r²SCAN gives a neutral In vacancy in spinel ZnIn2O4 (Fd-3m) (28-atom cell) a net spin magnetization integrated over the cell of 3 Bohr magnetons and a max. atomic spin moment ms of 0.419 Bohr magnetons.